Computed values

Q: What does r2SCAN meta-GGA give for Sn2Ge5 [P-1]?
A: The DOS within ~0.4 eV of E_F is 0.055 states/eV per atom.

Q: What does PET-OMAD-S (machine-learned potential) give for Tl substituting for Al (site 2 of 3) in In2GaAl3As6 [P1] (1 in 12)?
A: The energy of substitution is 1.27 eV.

Task: estimate the HSE06 hybrid DFT result for a Mg₆AuBi₂(101̄0) slab [P6̄2m, No. 189] (6.6 Å thick film) (remark: doubtful: it includes the strain energy of another functional's geometry).
Answer: surface energy per unit area 0.52 J m-2

Task: estimate the GAM result for the (110) surface of Ti2TaNbC4 [P4mm] (6.6 Å film).
Answer: work function Φ 3.61 eV